Calculated properties

transition-state theory on ωB97M-V//r2SCAN+rVV10 run on methylated amorphous SiO2 (a model of SiOCH), with 2.8 Si-CH3 and 1.4 OH per nm², 1,3-dimethylimidazol-2-ylidene adsorbed, 1.45 nm² cell, gas at 10 Pa (remark: not checked against measurements; one patch of a glass that a learned potential made; the slab may have a lower form) finished: log₁₀ of the equilibrium fractional surface coverage of the undissociated molecule at 250 °C, reactions excluded = -2.7